Within HSE06, tetragonal CeNdO2Cl2 in P4mm (remark: 4f levels left out) is found to have a calculated direct band gap of 3.46 eV. Within r²SCAN, orthorhombic Ba2Ni3Si5 in Ibam is found to have a Ba 5d projected DOS at the Fermi level (states/eV per Ba atom) of 0.31, a Ni 3d projected DOS at the Fermi level (states/eV per Ni atom) of 0.46 and a Si 3p projected DOS at the Fermi level (states/eV per Si atom) of 0.31. tetragonal BaCoZn2Ge in P4/mmm was studied in r²SCAN (remark: metallic, and in good metals electrons carry most of the heat), where its Pugh ratio (K/G) equals 1.73, its longitudinal acoustic velocity equals 4.29 km/s, its transverse acoustic velocity equals 2.45 km/s, its average sound velocity equals 2.73 km/s, its Debye temperature θ_D equals 296 K and its lower limit of lattice thermal conductivity equals 0.68 W/(m K). Within r²SCAN, hexagonal Ti6AlSn in P-6m2 is found to have a Ti 3d orbital occupancy per atom of 2.9, a Ti 3d-band center vs. E_F (occupied states) of -1.35 eV, an Al 3p orbital occupancy per atom of 2.7, an Al 3p-band center vs. E_F (occupied states) of -2.42 eV, a Sn 5s orbital occupancy per atom of 1.3 and a Sn 5s-band center vs. E_F (occupied states) of -8.50 eV.